First-principles data

transition-state theory on ωB97M-V//r2SCAN+rVV10 gives the reaction C2H5S2* → C2H4S + S* + H* at a full inhibitor layer of 1,2-ethanedithiol (bound by ethanedithiol + OH* → C2H5S2* + H2O; 3.3 per nm²) on amorphous HfO2 film surface with an areal OH density of 6.7/nm² (1.19 nm² cell) (remark: r2SCAN+rVV10 missed its lab check on layers' densities and losses; one patch of a glass that a learned potential made; with estimated vibrations) a log10[k₊ (s⁻¹)] for the forward reaction at 250 °C of -10.9.

transition-state theory on optB88-vdW//r2SCAN+rVV10 predicts that the reaction O-[C3H9Si]* + Ni(dmap)2 → O-Ni(dmap)* + [C3H9Si]dmap (Ni(dmap)2 = bis(1-dimethylamino-2-propoxo)nickel) at a full inhibitor layer of (dimethylamino)trimethylsilane (bound by SiMe3(NMe2) + H* → SiC3H9* + C2H7N; 0.7 per nm²) on methyl-terminated amorphous SiO2 with residual OH (2.8 Si-CH3 and 1.4 OH per nm²), a model of SiOCH (1.45 nm² cell, gas at 10 Pa) (remark: not checked against measurements; an unconfirmed saddle; one patch of a glass that a learned potential made; the separated products may be too high; the slab may have a lower form; with estimated vibrations) has a log10(r_net / s⁻¹) per site at 150 °C, competing reactions neglected of -15.5, a log10(r_net / s⁻¹) per site at 250 °C, competing reactions neglected of -12.8 and a log10(r_net / s⁻¹) per site at 350 °C, competing reactions neglected of -10.9.

r2SCAN+rVV10 gives the reaction Hf(NMe2)4 → Hf(NMe2)3* + NMe2* (Hf(NMe2)4 = tetrakis(dimethylamido)hafnium) at a full inhibitor layer of acetic acid (bound by AcOH + OH* → C2H3O2* + H2O; 4.1 per nm²), less one molecule per cell, on amorphous MoO3 with an OH density of 4.1 nm⁻², as a model of native Mo oxide (1.46 nm² cell) (remark: not checked against measurements; a structure isn't fully relaxed; from a constrained structure, not a true saddle; one patch of a glass that a learned potential made; the reference layer relaxed to a lower form) a TS energy on the inhibited surface relative to that on the uninhibited surface, each at its best site of -0.05 eV.

r2SCAN+rVV10 gives the reaction Hf(NMe2)4 → C8H23HfN4* + H* (by C-H scission; Hf(NMe2)4 = tetrakis(dimethylamido)hafnium) at a full inhibitor layer of aniline (bound by aniline → C6H6N* + ½ H2; 3.7 per nm²) on clean Cu(110) surface (1.08 nm² cell) (remark: not checked against measurements) a ΔETS (vs. separated reactants) of 0.39 eV, an activation energy Ea referenced to the adsorbed state of 1.18 eV and a final-state energy with products adsorbed, relative to reactants at infinite separation of 0.02 eV.

transition-state theory on r2SCAN+rVV10 gives the reaction [C2H3O2]* + WF6 → F* + [C2H3O2]WF5* at a full inhibitor layer of acetic acid (bound by AcOH → C2H3O2* + ½ H2; 7.4 per nm²), less one molecule per cell, on bare W(110) (1.48 nm² cell, gas at 10 Pa) (remark: not checked against measurements; a higher saddle may lie on the way; an unconfirmed saddle; the adsorbed precursor is ionized, so this holds only at about one per cell; with estimated vibrations) an Arrhenius activation energy of the reaction from the adsorbed state at 400 °C of 2.65 eV, a log10 of the pre-exponential factor for the reaction from the adsorbed state in s⁻¹ at 400 °C of 11.0, a log10(k/s⁻¹) from the adsorbed state at 400 °C of -8.8 and a log10 of the forward turnover frequency in s⁻¹ at 400 °C, neglecting the reverse reaction of -12.9.

rev-vdW-DF2//r2SCAN+rVV10 predicts that the reaction MoCl5 → MoCl4* + Cl* at a full inhibitor layer of phenylphosphonic acid (bound by PhPO3H2 → PC6H6O3* + ½ H2; 4.5 per nm²), less one molecule per cell, on clean TiN(100) (1.78 nm² cell) (remark: not checked against measurements; a product has no bond to the surface, and might desorb) has a final-state energy with products adsorbed, relative to reactants at infinite separation of -1.83 eV.

rev-vdW-DF2//r2SCAN+rVV10 predicts that the reaction [C6H8]H* + RuO4 → [C6H8]ORuO2(OH)* at a full inhibitor layer of 1-hexyne (bound by BuCCH → C6H9* + ½ H2; 6.3 per nm²) on bare Ru(0001) (1.57 nm² cell) (remark: not checked against measurements; an unconfirmed saddle) has a ΔETS (vs. separated reactants) of 0.51 eV.

rev-vdW-DF2//r2SCAN+rVV10 predicts that the reaction Ru(tmm)(CO)3 → Ru(tmm)(CO)2* + CO (Ru(tmm)(CO)3 = tricarbonyl(trimethylenemethane)ruthenium) at a full inhibitor layer of butylphosphonic acid (bound by BuPO3H2 → PC4H10O3* + H*; 2.8 per nm²), less one molecule per cell, on native oxide of Co metal (wurtzite CoO(0001) model, 5.7 bridging OH groups per nm²) (1.40 nm² cell) (remark: not checked against measurements; an unconfirmed saddle; this method nearly closes the oxide's gap) has a ΔETS (vs. separated reactants) of 1.11 eV, an activation energy Ea referenced to the adsorbed state of 1.95 eV and a TS energy on the inhibited surface relative to that on the uninhibited surface, each at its best site of 0.21 eV.